Simulation summary

| Compound | Space group | Functional | Mean distance from the Pb site to its 5 nearest neighbours [Å] |
|---|---|---|---|
| NaPb$_2$Fe$_2$N$_3$ | #15 | r²SCAN | 2.719 |
| Fe$_3$Pb$_4$ | #12 | r²SCAN | 2.858 |